Calculated properties

- (10-14) MgCl2 surface, top Mg atom (originally bonded to 5 Cl) carrying 2 N2H4, 1.56 nm² cell: r2SCAN+rVV10 Bader charge of the Mg atom 1.74 e, total Bader charge of the ligands -0.02 e, outward displacement of the Mg atom 0.45 Å, length of the Mg atom's shortest bond to the surface 2.46 Å, number of the Mg atom's remaining bonds to the surface 4